RPBE gives off-center Cl on the Mo site in Mo$_5$Si$_3$ (I4/mcm) (Wyckoff position 4b (Mo)) (remark: not checked against measurements) a formation energy relative to that of Cl's most stable site (extreme Mo-rich limit, where a native defect costs no energy) of 0.97 eV, a formation energy relative to that of Cl's most stable site (extreme Si-rich limit, where a native defect costs no energy) of 0.00 eV and a formation energy relative to that of Cl's most stable site (chemical potentials midway between their two extremes) of 0.00 eV. rev-vdW-DF2 predicts that an adlayer of dmpd on Ru(0001) (1.59 nm² cell, dmpd: 2,4-dimethylpentadienyl) (remark: not checked against measurements; lies above a mixture of thinner and denser layers in rev-vdW-DF2) has a mean formation energy per adsorbate (3.1 per nm², against CH4(g) and H2(g)) of 5.39 eV. r²SCAN gives interstitial Cl in PtAl$_2$ (Fm$\bar{3}$m) (remark: not checked against measurements; a host atom left its site as it relaxed) a formation energy relative to that of Cl's most stable site (extreme Pt-rich limit, where a native defect costs no energy) of 1.82 eV, a formation energy relative to that of Cl's most stable site (extreme Al-rich limit, where a native defect costs no energy) of 3.30 eV and a formation energy relative to that of Cl's most stable site (chemical potentials midway between their two extremes) of 2.56 eV. r2SCAN+rVV10 predicts that O$_3$ adsorbate on dimerized Si$_{0.5}$Ge$_{0.5}$(100), 2×1 reconstruction, every dimer atom carrying exactly one Cl (molecular adsorbate, areal density 0.82 nm⁻²) (remark: one random arrangement of the alloy; at best metastable, as a reacted form is lower in r2SCAN+rVV10; a bond of the surface opens) has a deformation energy of the surface of 2.67 eV, a deformation energy of the adsorbate of 2.06 eV, an interaction energy of the deformed adsorbate and surface of -6.25 eV, a nonlocal dispersion term of the adsorption energy of -0.25 eV, a zero-point energy change on adsorption of 0.06 eV and a highest harmonic wavenumber of the adsorbate of 887 cm-1. r2SCAN+rVV10 gives one Kr atom on free-standing monolayer h-BN with a ten-atom hole (two fused rings) whose 8 rim atoms each carry one H (the relaxed defect's two sides differ, and one is called the upper) a zero-point correction to the energy relative to the free gas (at the transition state for passing through) of 0.012 eV. scalar-relativistic PBE0 predicts that an isolated S⁰–Bi⁰ atom pair (lowest state found, referenced to the free atoms) (remark: not checked against measurements) has an interaction energy (0.7 Å apart) of 660.9 eV, an interaction energy (0.8 Å apart) of 403.5 eV and an interaction energy (0.9 Å apart) of 253.6 eV. DD-r2SCAN gives interstitial C in wurtzite AlN (N↑ − N↓ equivalent to 0 μB at q = +4 and 1 μB at q = +3) (remark: one charge is never the lowest (negative U); the same atoms are lower as another defect; an unsure charge correction) a mass-weighted displacement ΔQ between the charge states (+4/+3) of 1.55 amu^½ Å and a largest displacement of an atom between the charge states (+4/+3) of 0.21 Å. r2SCAN ΔSCF gives an O atom (of a hydroxyl; neighbours In at 2.14 Å (which has 5 O), Zn at 2.46 Å (5 O), In at 2.48 Å (6 O), In at 2.52 Å (6 O); H at 1.012 Å; 1.01 Å from the defect) at interstitial H (charge -1; as a hydroxyl; nearest metals In at 2.6 Å, In at 2.7 Å, In at 2.8 Å, In at 2.9 Å and In at 2.9 Å) in amorphous In-Zn oxide (In:Zn = 5:1) (remark: a learned potential made the glass; it may ionize in a larger cell; metals trap two of the electrons, and in HSE06 such forms are almost never as stable as charge +1; includes a lasting rearrangement of the glass; without the cell's charged background, about 0.2 eV higher per unit of positive charge) a core-level O 1s binding-energy shift (relative to its element's mean in the defect-free film) of 1.41 eV. LAK + Boltzmann transport with a constant mean free path gives YNiAl$_3$ (Pnma) (r²SCAN geometry, b < a < c setting) (remark: the same calculation in r2SCAN missed its lab check; a component's sign depends on the scattering that is assumed; so anisotropic that a polycrystal's value can lie far from the mean) an ordinary weak-field Hall coefficient at 295 K (negative if electron-like) (field along a) of 2.37 ×10⁻¹⁰ m³/C, an ordinary weak-field Hall coefficient at 295 K (negative if electron-like) (field along b) of 7.43 ×10⁻¹⁰ m³/C, an ordinary weak-field Hall coefficient at 295 K (negative if electron-like) (field along c) of -0.488 ×10⁻¹⁰ m³/C and an ordinary weak-field Hall coefficient at 295 K (negative if electron-like) (averaged over directions) of 3.10 ×10⁻¹⁰ m³/C. r2SCAN+rVV10 gives RuCp2 adsorbed on fluorinated monoclinic HfO2(001), with 7.6 bridging F per nm² (molecular adsorbate, areal density 0.95 nm⁻²) (remark: one of several forms of this termination; the surface is metastable, as it has a lower form) a shortest bond from adsorbate C to surface Hf of 2.81 Å, a largest change in C-C bond length on adsorption of 0.017 Å and a largest change in Ru-C bond length on adsorption of -0.015 Å. ωB97M-V//ωB97X-D3(BJ) gives gas-phase cleavage of BCl$_2$(NH$_2$)⁺ into BCl$_2$ and NH$_2$ with charge retention on NH$_2$ (remark: not checked against measurements) a dissociation energy at 0 K of 6.39 eV. rev-vdW-DF2 on r2SCAN+rVV10 geometries predicts that one triplet O2 molecule in hydrogenated amorphous silicon, with 10% H (modelled as H12Si108) (at one cell's lowest site, centred 2.8 Å from the nearest atom of the undisturbed glass, closest contact O to Si 2.49 Å) (remark: not checked against measurements; a learned potential made the glass; the search can miss sites where the gas takes an electron or reacts; for the intact gas, which may also react with the glass; the gas is partly an ion, which semilocal DFT favours; some of the gas's spin passes to the glass) has a solution energy (from the free gas, negative if bound) of -0.24 eV. RPBE on rescaled r2SCAN geometries predicts that a free-standing 0.72 nm thick (0001) film of TaN (P-6m2) (5 atomic layers, both faces Ta-terminated, with 6.7 Cl atoms/nm² adsorbed in an ordered layer on the top face, 300 K, current along [11-20]) (remark: not checked against measurements; a slightly lower magnetic state may exist; the adsorbed atoms are so close that they probably repel and overlap; for the clean film: functionals differ widely on its moments) has a ratio to the clean film's ballistic conductance (along the same crystal direction) of 0.560. rev-vdW-DF2//r2SCAN+rVV10 predicts that bis(ethylcyclopentadienyl)ruthenium adsorbed on a full inhibitor layer of butylphosphonic acid (bound by BuPO3H2 + OH* → PC4H10O3* + H2O; 4.7 per nm²), less one molecule per cell, on amorphous Ta$_2$O$_5$ surface bearing 4.7 OH groups per nm² (cell footprint 1.27 nm²) (remark: not checked against measurements; one patch of a glass that a learned potential made; the reference layer relaxed to a lower form; the slab has a lower form) has a molecular adsorption energy (negative if bound) of -0.68 eV. RPBE//rev-vdW-DF2 gives monoclinic HfF$_4$ (remark: has imaginary modes; on a k-mesh that can miss the band edges) a calculated band gap of 5.64 eV. optB88-vdW//rev-vdW-DF2 predicts that the reaction CH2NH2* → CH2NH* + H* on Al/Sc-terminated Al3Sc(111) (remark: the same calculation in rev-vdW-DF2 missed its lab check) has an activation barrier from the adsorbed reactant of 1.07 eV. r2SCAN molecular dynamics gives the recoil ejection of W from the surface of bare W(110) (kick along the outward normal to the W atom, which has 10 W-W bonds to the surface and is outermost, 0.85 nm² cell at 0 K, one trajectory after a recoil of 11.18 eV) a magnetic moment within the W's atomic spheres (at 15.94 fs) of 0.00 μB, a magnetic moment within the W's atomic spheres (at 33.28 fs) of 1.46 μB, a magnetic moment within the W's atomic spheres (at 49.12 fs) of 2.05 μB, a magnetic moment within the W's atomic spheres (at 70.85 fs) of 3.44 μB, a magnetic moment within the W's atomic spheres (at 96.8 fs) of 3.91 μB and a magnetic moment within the W's atomic spheres (at 123.11 fs) of 4.16 μB. r2SCAN+rVV10//rev-vdW-DF2 predicts that the ligand detachment step on Al$_3$Ta(110) with Al termination (Ta(CH$_3$CH(CH$_2$)CH$_3$)F$_4$* → TaF$_4$* + CH$_3$CH(CH$_2$)CH$_3$*) (remark: this method puts whole depositions too far uphill) has a reaction energy (each species adsorbed separately) of 0.06 eV. r²SCAN predicts that an O atom (neighbours Zn at 1.97 Å (which has 4 O), Zn at 2.00 Å (4 O), In at 2.14 Å (4 O), In at 2.21 Å (6 O); 3.53 Å from the defect) at an O vacancy holding one H (charge 0; as H on metal; the missing O was bonded to 2 In, 1 Ga and 1 Zn; nearest metals In at 1.7 Å, Zn at 1.9 Å, Ga at 2.5 Å, In at 2.7 Å and Zn at 3.9 Å) in amorphous In-Ga-Zn-O (In:Ga:Zn = 1:2:1) (remark: not checked against measurements; a learned potential made the glass; this form is never the stable one in HSE06) has an isotropic ¹⁷O hyperfine coupling of -28.5 MHz, a principal ¹⁷O hyperfine value (smallest in size) of -23.1 MHz, a principal ¹⁷O hyperfine value (middle in size) of -23.3 MHz and a principal ¹⁷O hyperfine value (largest in size) of -39.2 MHz. r2SCAN-D4//ωB97X-D3(BJ) gives the gas-phase dissociative electron attachment e⁻ + Nb(SH)3 → Nb(SH)2 + SH⁻ (remark: not checked against measurements; the neutral has a lower form) a thermochemical threshold energy at 0 K of 1.37 eV. ωB97M-V/SMD//B3LYP-D4 with no outer waters predicts that the [Sn(HO$_2$)$_2$(OH)$_4$]²⁻ anion in water (octahedral, singlet, ligand bound by 2 O, protonated at O ×2; ligand, in any protonation state: peroxide) has an intrinsic atomic orbital charge on Sn of 1.89 e, a mean intrinsic atomic orbital charge per HO2 ligand of -0.74 e, a mean intrinsic atomic orbital charge per hydroxide ligand of -0.60 e and an intrinsic atomic orbital charge on the most positive H of 0.382 e. PBE0-D3(BJ)/SMD//B3LYP-D4 predicts that the aqueous oxidation of the Si-H bond of Si(SiH3)(NH2)(OH)-H (a cluster model of silicon with nitrogen) by peracetic acid (with 3 extra water molecules treated explicitly, 1 mol L⁻¹ etchant, oxidation via a multistep mechanism) (remark: this method missed its lab check; the change with temperature is unreliable; probably overstates the barrier, as another protonated group would leave first) has a log10 of the Eyring rate per bond in s⁻¹ (80 °C, 1 mol/L of etchant) of 6.2. rev-vdW-DF2 gives SiH3N(CH3)2 adsorbed on Si-terminated PtSi(011) (axes b < a < c) (remark: this method missed its lab check) an adsorption energy (negative if bound) of -1.39 eV and a formation energy (against CH4(g), NH3(g), SiH4(g) and H2(g)) of 0.23 eV. PBE0-D3(BJ)//ωB97X-D3(BJ) gives the gas-phase dissociative ionization e⁻ + FeCp(SiH3)(CO) → FeCp(SiH3) + CO⁺ + 2 e⁻ (remark: not checked against measurements) a thermochemical threshold energy at 0 K of 15.03 eV. r²SCAN predicts that (Zn, Si)-codoped w-Al$_{0.75}$Sc$_{0.25}$N with Zn on 8.33% and Si on 8.33% of cation sites (σ = 0, monodomain, single SQS configuration, Al$_{28}$Sc$_{12}$Si$_4$Zn$_4$N$_{48}$) (remark: not checked against measurements) has a piezoelectric constant e33 of 2.05 C/m², a piezoelectric constant e31 of -0.65 C/m², a piezoelectric constant e15 of -0.28 C/m² and a piezoelectric constant e31,f of a clamped film of -1.64 C/m². scalar-relativistic PBE0 predicts that an isolated pair of neutral He and Sc atoms (lowest electronic state found, relative to the separate atoms) (remark: not checked against measurements) has an interaction energy (0.25 Å apart) of 699.6 eV, an interaction energy (0.3 Å apart) of 479.2 eV, an interaction energy (0.35 Å apart) of 335.7 eV, an interaction energy (0.4 Å apart) of 240.2 eV, an interaction energy (0.45 Å apart) of 175.6 eV and an interaction energy (0.5 Å apart) of 131.4 eV. optB88-vdW//rev-vdW-DF2 gives cyclo[CCCCHCH(O)CH] adsorbed on Mo(110) (remark: the same calculation in rev-vdW-DF2 missed its lab check; some starts fell apart, so it may be short-lived) a formation energy (against H2O(g), CH4(g) and H2(g)) of 5.88 eV. harmonic transition-state theory on RPBE//rev-vdW-DF2 gives the reaction Ni(CH2CHCH2)* → Ni(CH2CHCH)* + H* on Al/Ni-terminated NiAl(110) precovered with 6.4 Al(CH3) per nm² (0.94 nm² cell) (remark: the layer rearranges into a higher form than its reference, and a lower one may exist) a log10 of the forward rate constant in s⁻¹ (200 °C) of 1.8, a log10 of the forward rate constant in s⁻¹ (300 °C) of 3.7 and a log10 of the forward rate constant in s⁻¹ (400 °C) of 5.1. HSE06 gives interstitial O next to O incorporated on the C sublattice in 4H-SiC (minimum-energy configuration at every charge state) (remark: its two charges lie on unlike sites or axes; not checked against measurements) a transition level above valence band (+2/0) of 0.44 eV, a pressure coefficient of the transition level's height above the valence band (+2/0) of 4 meV/GPa and a pressure coefficient of the transition level's depth below the conduction band (+2/0) of -2 meV/GPa. r²SCAN gives interstitial O next to Si incorporated on the Y sublattice in bixbyite Y$_2$O$_3$ (charge +1, on the Y site with 6 O at 2.25 to 2.33 Å, atom: Si with 4 O at 1.65 to 1.75 Å, part of the defect) a Bader charge of Si (ground state) of 3.15 e. LC-ωPBE-D3(BJ)/SMD//B3LYP-D4 predicts that the aqueous oxidation of the Ge-H bond of Ge(SiH3)2(OH)-H (a cluster model of SiGe) by HO2⁻ (3 further explicit waters, etchant at 1 mol/L, an alternative to the lowest path found, one-step oxidation) (remark: this method missed its lab check; ωB97M-V's barriers for Ge and SiGe are far above those from measured etch rates) has a Gibbs energy barrier at 25 °C (largest rise from the reactants or any minimum reached first) of 153.8 kJ/mol. r²SCAN gives a three-Ga-backed N dangling-bond trap near the Si$_3$N$_4$-on-GaN(1$\bar{1}$00) interface (1.0 Å into the GaN from interface 2, total charge 0, reaction: N• + H2 → N-H + H) (remark: one path at one site in one model; the start was held apart, and is no minimum; not checked against measurements) an energy of the initial state relative to the neutral dangling bond alone and H2 in the gas of 1.02 eV.